DFT results

r²SCAN run on Nb2BC in Cmcm finished: density of states at the Fermi level = 0.34 per eV per atom
r²SCAN run on Ti3CoIr2GaAl2 in Amm2 finished: density of states at the Fermi level = 0.35 per eV per atom
r²SCAN run on CuTiSnS4 in Imma finished: density of states at the Fermi level = 0.28 per eV per atom
r²SCAN run on Ca2Pd4AgSb3 in P-4m2 finished: density of states at the Fermi level = 0.45 per eV per atom
r²SCAN run on Ta2Nb3 in C2/m finished: density of states at the Fermi level = 1.24 per eV per atom
r²SCAN run on Sc3CoSi2 in Pnma finished: density of states at the Fermi level = 0.48 per eV per atom
r²SCAN run on Hf4Ir3Pd in Pm finished: density of states at the Fermi level = 0.73 per eV per atom
r²SCAN run on Y2Sc2BCl5 in C2/m finished: density of states at the Fermi level = 0.37 per eV per atom
r2SCAN+rVV10 run on Sr2PtBi2 in C2/m finished: density of states at the Fermi level = 0.37 per eV per atom
r2SCAN+rVV10 run on AgSn2TeSe2 in Cmc21 finished: density of states at the Fermi level = 0.41 per eV per atom
r²SCAN run on Li9Al4Sn5 in P-3m1 finished: density of states at the Fermi level = 0.20 per eV per atom
r²SCAN run on Sr2Au3ZnSn4 in P-4m2 finished: density of states at the Fermi level = 0.33 per eV per atom
r²SCAN run on CaYIr in C2/m finished: density of states at the Fermi level = 0.61 per eV per atom
r²SCAN run on MgPt2Zn6 in C2/m finished: density of states at the Fermi level = 0.22 per eV per atom
r²SCAN run on CoIrPt14 in Amm2 finished: density of states at the Fermi level = 1.39 per eV per atom
r²SCAN run on Fe3Al3Si2 in P-1 finished: density of states at the Fermi level = 0.33 per eV per atom
r²SCAN run on Zr12Zn3Al in P4/mmm finished: density of states at the Fermi level = 0.82 per eV per atom
r²SCAN run on HfTcCoSn in F-43m finished: density of states at the Fermi level = 0.025 per eV per atom
r²SCAN run on Cu2Au4Al in I4/mmm finished: density of states at the Fermi level = 0.30 per eV per atom
r²SCAN run on CaPdGe2 in Immm finished: density of states at the Fermi level = 0.34 per eV per atom
r²SCAN run on LaYPt2 in Amm2 finished: density of states at the Fermi level = 0.64 per eV per atom
r²SCAN run on Ca5Pd4Ag in P4/mmm finished: density of states at the Fermi level = 0.31 per eV per atom
r²SCAN run on MnNi4In in F-43m finished: density of states at the Fermi level = 0.60 per eV per atom
r²SCAN run on Ta4W3 in Cm finished: density of states at the Fermi level = 0.75 per eV per atom